Crystal & Space group & System & Theory & Remark & Isotropic hyperfine parameter a for ²⁷Al [MHz] & ²⁷Al dipolar hyperfine coupling b (A$_∥$ = a$_{iso}$ + 2b) [MHz] \\
\hline
wurtzite AlN & P63mc & O on N's site next to Y on Al's site, charge 0, spin 1/2, about C1 symmetry, nucleus: Al with 3 N at 1.90 to 1.92 Å and 1 O at 2.01 Å, with the most spin & r2SCAN on HSE06 geometries & this charge is never the stable one; the isotropic part lacks core polarization & 225 & 20.1 \\
α-Al$_2$O$_3$ & - & Ca$_{\mathrm{Al}}$–Ge$_{\mathrm{Al}}$ center, charge -1, spin 1/2, about C3 symmetry, nucleus: Al with 6 O at 1.82 to 1.99 Å, 2.83 Å from the atom with the most spin, mean of 3 alike & DD-PBE0 on HSE06 geometries & this charge is never the stable one; the isotropic part lacks core polarization & -4.49 & 0.48 \\